## alpha-GaN, Fe interstitial (Fe(i)), charge +2, spin 2, about Cs symmetry, nucleus: Ga with 4 N at 1.93 to 1.99 Å, 3.91 Å from the atom with the most spin
PBEsol on HSE06 geometries results
remark: the isotropic part lacks core polarization
⁶⁹Ga isotropic hyperfine coupling: 24.7 MHz
⁶⁹Ga anisotropic hyperfine parameter b (A∥ = a + 2b): 2.12 MHz

## β-Ga2O3, Ga vacancy (V(Ga)), charge +1, spin 1, on the Ga site with 4 O at a mean 1.84 Å, about C1 symmetry, nucleus: Ga with 6 O at 1.91 to 2.17 Å, 4.48 Å from the atom with the most spin
DD-PBE0 on HSE06 geometries results
remark: a lower, rearranged state exists; the state is in doubt; the isotropic part lacks core polarization
⁶⁹Ga isotropic hyperfine coupling: -10.6 MHz
⁶⁹Ga anisotropic hyperfine parameter b (A∥ = a + 2b): 0.66 MHz